Calculated properties

* fluorinated (111) surface of cubic bixbyite In2O3, 3.4 F atoms/nm², reaction In(C2H5)* + F* + Zn(C2H5)2(g) → In(C2H5)2* + ZnF(C2H5)(g) at a top In atom (originally bonded to 3 O and 3 F), periodic surface cell, 1.78 nm² in area: r²SCAN+rVV10 (remark: not checked against measurements; a state may be metastable) reaction energy for uptake of the ligand 2.17 eV
* electron-induced loss of a singly charged chlorine cation from gas-phase BClBr2 leaving neutral BBr2 and 2 free electrons: PBE0-D3(BJ)//ωB97X-D3(BJ) (remark: not checked against measurements) 0 K thermochemical threshold energy 17.94 eV
* bare Ru(0001), C atom (bonded to H and 2 C, and to Ru of the surface; one of 3 alike) of intact adsorbed benzene, coverage 0.99 per nm²: PBEsol ΔSCF on r²SCAN+rVV10 geometries (remark: not checked against measurements) core-level C 1s binding-energy shift (relative to C bonded to H and 2 C in gaseous C6H6, after adding the adsorbate-free surface's work function) -0.92 eV
* gaseous Al(tBu)3⁺, doublet, cation of: tris(tert-butyl)aluminium: ωB97X-D3(BJ) zero-point energy 9.919 eV
* gas-phase EI fragmentation TeOF + e⁻ → [TeO]⁺ + F + 2e⁻: ωB97M-V//ωB97X-D3(BJ) (remark: not checked against measurements) 0 K thermochemical threshold energy 13.02 eV
* diamond cubic elemental silicon, In on a lattice site, charge 0, spin 1/2, about Cs symmetry, nucleus: Si with 4 Si at 2.33 to 2.36 Å, 2.33 Å from the atom with the most spin: PBEsol on HSE06 geometries (remark: the cell is far too small for this state; the isotropic part lacks core polarization) ²⁹Si a_iso 1.42 MHz, b(²⁹Si) (A∥ = a + 2b) -1.83 MHz
* N-covered NiAl(110) at a coverage of 4.3 N atoms/nm², starting from the clean surface, reaction NH3(g) → N(surface) + 3/2 H2(g), periodic surface cell, 0.92 nm² in area: r²SCAN+rVV10 (remark: this method missed its lab check; a rebuilt layer, which a real surface needn't reach) average reaction energy from zero to this coverage 0.67 eV
* wurtzite GaN (P63mc), interstitial N, charge +1, spin 1, about Cs symmetry: DD-PBE0 on HSE06 geometries (remark: such values missed their lab check; not corrected for spin contamination; values under 150 MHz may be the supercell's) spin-spin contribution to the zero-field splitting D 16934 MHz, magnitude of the transverse zero-field splitting from dipolar spin-spin coupling alone 59 MHz
* α-quartz SiO2(0001) at a coverage of 9.7 F nm⁻², etch step (*O)2SiF2 + FNO(g) → (*O)SiF3 + *ONO (FNO breaking the Si-O back bond), simulation box with 1.44 nm² in-plane area: r²SCAN+rVV10 (remark: this method missed its lab check on barriers; a lower path may exist) energy barrier from the adsorbed reactants to the transition state 0.64 eV, TS energy relative to isolated reactants 0.39 eV, reverse barrier height 0.27 eV, E_a,overall (largest value of later-state energy minus earlier-state energy) 0.64 eV
* zinc-blende SiGe, C interstitial, ordered compound, not a random alloy, M_tot(q = 0) = 0 μB, M_tot(q = -1) = 1 μB: r²SCAN (remark: such energies were too low in their lab check) classical (Franck-Condon) emission energy for radiative electron capture at charge 0 0.12 eV, optical ionization energy (vertical) for electron detrapping from charge -1 0.31 eV, vertical optical emission energy, defect to valence band, charge -1 before capture 0.46 eV, vertical optical ionization energy, hole to the valence band, initial charge state 0 0.66 eV
* a shorted capacitor of wurtzite Al0.75Sc0.25N (0001) between Zr(0001) electrodes, 8 cation planes thick, ordered alloy with zigzag chains of the rarer cation, hcp Zr strained to fit the film, single domain, planes counted from the interface that the polarization points away from: r²SCAN+rVV10 (remark: not checked against measurements; an interface reacted) average atoms-in-molecules (AIM) charge per cation in cation layer 1 1.18 e, average atoms-in-molecules (AIM) charge per cation in cation layer 2 2.26 e, average atoms-in-molecules (AIM) charge per cation in cation layer 3 2.26 e, average atoms-in-molecules (AIM) charge per cation in cation layer 4 2.27 e, average atoms-in-molecules (AIM) charge per cation in cation layer 5 2.26 e, average atoms-in-molecules (AIM) charge per cation in cation layer 6 2.27 e
* ZrO2 in the tetragonal P42/nmc structure with Sc replacing 6.25% of the cations and F replacing 3.12% of the anions, relaxed lattice parameters and positions (zero stress), one Zr30Sc2O62F2 SQS, no configurational averaging: LDA (remark: the same calculation in r2SCAN+rVV10 missed its lab check) energy relative to the polar orthorhombic Pca2_1 phase 16.5 meV per formula unit
* an isolated pair of neutral Sr and Hg atoms, lowest electronic state found, relative to the separate atoms: scalar-relativistic r²SCAN (remark: not checked against measurements) pair potential V(r) at r = 0.35 Å 10310.4 eV, pair potential V(r) at r = 0.4 Å 7112.1 eV, pair potential V(r) at r = 0.45 Å 4998.0 eV, pair potential V(r) at r = 0.5 Å 3554.5 eV, pair potential V(r) at r = 0.6 Å 1929.5 eV, pair potential V(r) at r = 0.7 Å 1130.8 eV
* the reaction Mo(NH3)Cl* → Mo(NH2)Cl* + H* on Mo/N-terminated β-Mo2N(001): harmonic transition-state theory on rev-vdW-DF2 (remark: this method missed its lab check on barriers) log10 of the forward rate constant in s⁻¹ at 200 °C 6.0, log10 of the forward rate constant in s⁻¹ at 300 °C 6.9, log10 of the forward rate constant in s⁻¹ at 400 °C 7.6
* Si dangling bond with mixed back-bonding (two O, one Si) near SiO2-covered Si(001), model 2, 0.9 Å into the amorphous SiO2 from interface 1, total charge +1, reaction: Si-H + H in a bond of the channel → bare Si + H2: HISS (remark: one path at one site in one model; the bonds that change differ from those named; the same calculation in HSE06 missed its lab check) ΔE‡ (forward) 1.60 eV
* a shorted capacitor of tetragonal (P4mm) PbTiO3 (001) between RuO2-ended SrRuO3(001) electrodes, 17 cation planes thick, ending in PbO, cubic perovskite SrRuO3 strained to fit the film, abrupt single-domain model, at the interface that the polarization points away from: r²SCAN+rVV10 (remark: not checked against measurements) areal density of O(film)–Ru(electrode) contacts 6.6 per nm², closest O(film)···Ru(electrode) contact 1.93 Å, mean interfacial bond length between film O and electrode Ru 1.93 Å
* the gas-phase abstraction Ni(tmeda)Cl2 + OH → Ni(CH3N(CH3)CH2CHN(CH3)CH3)Cl2 + H2O, tmeda: tetramethylethylenediamine: ωB97X-D3(BJ) (remark: spin-contaminated) activation entropy at 298 K and 1 bar relative to the separated reactants on the doublet surface -156.8 J/(mol K), ΔE_ZPE (doublet TS minus separated reactants) -1.5 kJ mol⁻¹
* decomposition of adsorbed SiH2CH3 to adsorbed CH3 and adsorbed SiH2 on the Mo(110) surface: rev-vdW-DF2 TS C···Si distance (bond cleavage) 2.35 Å, magnitude of the imaginary vibrational wavenumber at the saddle point, slab kept rigid 205 cm-1, net Bader charge on the adsorbate in the activated complex -0.64 e, change in forward activation energy on including zero-point energy -0.03 eV
* β-trisilicon tetranitride (No. 176), N interstitial, net spin moment: 0 μB for charge -1, 1 μB for charge -2, metastable defect configuration for charge -1: DD-r²SCAN (remark: one charge is never the lowest (negative U); such values missed their lab check) relaxation energy in charge state -1, from the equilibrium geometry of charge state -2 2.41 eV, Huang–Rhys factor S for relaxation in charge state -1 from the geometry of charge state -2 48, ħΩ (charge -1, -1/-2 configuration coordinate) 47 meV, ħΩ (charge -2, -1/-2 configuration coordinate) 62 meV, emission linewidth at 0 K for hole capture by the -2 charge state 0.65 eV
* amorphous Ta2O5 with 4.7 OH/nm², reaction O-H* + Ru(tmm)(CO)3 → O-Ru(CO)3(tmm·H)* (Ru(tmm)(CO)3 = tricarbonyl(trimethylenemethane)ruthenium) at a full inhibitor layer of (dimethylamino)trimethylsilane (bound by SiMe3(NMe2) + H* → SiC3H9* + C2H7N; 3.9 per nm²), at a gas pressure of 10 Pa, in a 1.27 nm² simulation cell: transition-state theory on optB88-vdW//r²SCAN+rVV10 (remark: not checked against measurements; a structure isn't fully relaxed; from a constrained structure, not a true saddle; one patch of a glass that a learned potential made; the final products' energy is unknown; the slab has a lower form; with estimated vibrations) base-10 logarithm of the per-site net rate in s⁻¹ at 150 °C, assuming no competing reactions -65.8, base-10 logarithm of the per-site net rate in s⁻¹ at 250 °C, assuming no competing reactions -53.4, base-10 logarithm of the per-site net rate in s⁻¹ at 350 °C, assuming no competing reactions -44.9
* single gas-phase pair of neutral Mg and Xe atoms, for the lowest-energy unrestricted determinant found: scalar-relativistic r²SCAN net unpaired electron count at an internuclear distance of 0.6 Å 0.00, net unpaired electron count at an internuclear distance of 0.7 Å 0.00, net unpaired electron count at an internuclear distance of 0.8 Å 0.00, net unpaired electron count at an internuclear distance of 0.9 Å 0.00, net unpaired electron count at an internuclear distance of 1 Å 0.00, net unpaired electron count at an internuclear distance of 1.1 Å 0.00
* gas-phase dissociation B(OMe)2 → B(OMe) + OCH3: CCSD(T)//ωB97X-D3(BJ) (remark: not checked against measurements) energy required to break the bond at T = 0 K 3.56 eV
* complexation equilibrium [Mn(H2O)6]²⁺ + C6H4O2²⁻ ⇌ [Mn(C6H4O2)(H2O)4] + 2 H2O in water, ligand, in any protonation state: catecholate: r²SCAN-D4/SMD//B3LYP-D4 with no outer waters (remark: the same calculation in ωB97M-V/SMD missed its lab check; the method's mean absolute error on like measurements is 8.8 log units) log10 of the complex formation constant at 25 °C 22.5
* fluorinated m-HfO2(-111) slab with 18.3 F atoms per nm² of surface, Ru atom (bonded to 4 O) of intact adsorbed RuO4, surface coverage 0.76 nm⁻²: r²SCAN on r²SCAN+rVV10 geometries (remark: the surface is metastable, as it has a lower form; a bond of the surface opens; less sure, as electrons probably drifted into a level that the hole pulls down) Bader charge of Ru with the core hole (hole charge included) 1.75 e, adsorbate's uptake of Bader electrons in response to core ionisation (overstates the charge transfer) 0.40
* gas-phase dissociative ionization e⁻ + Hf(CH2tBu)Cl3 → HfCl3 + CH2tBu⁺ (rearranged) + 2 e⁻: r²SCAN-D4//ωB97X-D3(BJ) (remark: not checked against measurements) 0 K thermochemical threshold energy 9.53 eV
* zinc-blende indium(III) phosphide, Fe substituting for In: HSE06 (remark: this method missed its lab check) most positive stable charge state 0.00 e, lower limit of the stable charge states -1 e
* the gas-phase dissociative ionization e⁻ + NiCl2(AsH3) → NiCl(AsH3)⁺ + Cl + 2 e⁻: ωB97M-V//ωB97X-D3(BJ) (remark: not checked against measurements) 0 K thermochemical threshold energy 11.21 eV
* interstitial oxygen in amorphous gallium zinc oxide (Ga:Zn = 1:1), at a site where it rests at charge 0 as a peroxide ion, with O bonded to Zn at 1.99 Å, Ga at 2.01 Å, and O bonded to Ga at 1.89 Å, Fermi level at the conduction band minimum, against ½O2: HISS (remark: a learned potential made the glass; not checked against measurements, and a related check on crystals missed; one site in one model) formation energy of the defect in the 0 charge state 0.98 eV
* gas-phase dissociation AlMe(CF3)⁺ (rearranged) → Al(CF3) + CH3⁺: ωB97M-V//ωB97X-D3(BJ) (remark: not checked against measurements) energy of dissociation at 0 K 5.74 eV
* IrAl (No. 221), H substituting for Al in an off-center position: r²SCAN + defect scattering theory (remark: not checked against measurements; may not be converged with the cell's size; spin-orbit coupling would change it) Δρ_0/c in the dilute limit 4.75 μΩ cm per at.%
* zinc blende GaN co-doped with 16.7% Zn and 16.7% Zr on the cation sites, relaxed lattice parameters and positions (zero stress), one Ga32Zn8Zr8N48 SQS, no configurational averaging: r²SCAN+rVV10 unit-cell volume per cation site 24.11 Å^3
* Rb3Cu8S6 (No. 12), relaxed using the r2SCAN functional, b the shortest axis and a the longest: PBEsol + Boltzmann transport with a constant mean free path (remark: not checked against measurements) orbital contribution to the transverse MR ratio (3-axis avg., B·λ = 100 T·nm) 1.9 %, orbital contribution to the transverse MR ratio (3-axis avg., B·λ = 1000 T·nm) 48 %, orbital Δρ/ρ (B ∥ I, three-axis average, Bℓ = 100 T nm) 1.5 %, orbital Δρ/ρ (B ∥ I, three-axis average, Bℓ = 1000 T nm) 33 %